Computed values

Crystal; Symmetry; Case; Method; Electron work function [eV]
AcPt2Si2; P4/nmm; (101) surface; DFT-r2SCAN; 2.84
Mg-In compound Mg2In; No. 63; (010) surface; DFT-r2SCAN; 3.75